Computed values

| crystal | symmetry | case | method | remark | result |
|---|---|---|---|---|---|
| NbW<sub>2</sub>S<sub>5</sub>Te | #8 | - | r²SCAN+D3(BJ) | - | formation energy -0.93 eV/atom |
| MnFe<sub>2</sub>PtNi<sub>2</sub> (110) surface | #99 | 5.6 Å thick film | r2SCAN | not the ground state | average DOS within approximately ±0.2 eV of the Fermi level 0.692 states/eV per atom; largest single-site spin moment (m<sub>max</sub>) 4.165 Bohr magnetons |
| LaO<sub>2</sub> (010) surface | #71 | 13.2 Å thick film | r2SCAN | - | conduction band minimum below the vacuum level 1.40 eV |
| Ru<sub>5</sub>Pt (11-20) surface | #187 | 8.1 Å thick film | HSE06 | doubtful: it includes the strain energy of another functional's geometry | surface energy 3.41 J/m² |
| Cd<sub>6</sub>HgS<sub>6</sub>Se | #160 | neutral V<sub>Cd</sub> (site 4 of 6), 42-atom host supercell, chemical potentials taken from the elemental phases | LDA | doubtful: it includes the strain energy of another functional's geometry | E<sub>f</sub> 4.17 eV |
| SnSi5 | P3m1 | neutral Si-on-Sn antisite (site 1 of 2), 36-atom cell | OFR2 | - | average DOS within approximately ±0.4 eV of the Fermi level 0.082 states/eV per atom |
| NiAs-type IrSn | P63/mmc | - | SOGGA | - | average DOS within approximately ±0.2 eV of the Fermi level 0.390 states/eV per atom; mean Fermi speed 8.046 10⁵ m/s |
| WSnS<sub>3</sub>Se (110) surface | #44 | 10.2 Å thick film | r²SCAN+SOC | - | average DOS within approximately ±0.2 eV of the Fermi level 0.338 states/eV per atom |
| ordered Hg<sub>0.4</sub>Zn<sub>0.6</sub>Se<sub>0.8</sub>Te<sub>0.2</sub> | #44 | - | GAM | doubtful: it includes the strain energy of another functional's geometry | formation energy -0.26 eV/atom |
| CaAu<sub>2</sub>In | #225 | Cd<sub>Au</sub>, on 1 of 16 sublattice sites | HSE06 | - | substitutional energy 0.55 eV |
| Hf<sub>2</sub>SnSe<sub>6</sub> | #162 | - | MACE-MPA-0+D3(BJ) (machine-learned potential) | doubtful: it relaxed to a cell whose proportions differ from the given one's by over 8% | average volume per atom 25.0 Å³/atom |
| CuTe2Se2 | C2/c | - | PBEsol | - | average volume per atom 25.2 Å³/atom |
| MgZr<sub>3</sub>Co<sub>2</sub> (101) surface | #123 | 11.8 Å thick film | PBEsol | - | average DOS within approximately ±0.2 eV of the Fermi level 1.119 states/eV per atom; spin polarization ratio near the Fermi energy -3.94 %; largest single-site spin moment (m<sub>max</sub>) 0.755 Bohr magnetons |
| MoZn3 | Pm-3m | (111) surface, 6.6 Å film | PBEsol | - | workfunction 4.46 eV |
| Li<sub>2</sub>CdGeS<sub>4</sub> | #31 | neutral Li<sub>Ge</sub>, 32-atom supercell | HSE06 | - | mean outward relaxation of the nearest neighbours around the defect -0.251 Å; maximum host-atom displacement Δr<sub>max</sub> 2.124 Å |
| SrMg<sub>2</sub>As<sub>2</sub> (10-11) surface | #164 | 16.9 Å thick film | HSE06 | - | calculated minimum direct band gap 2.178 eV |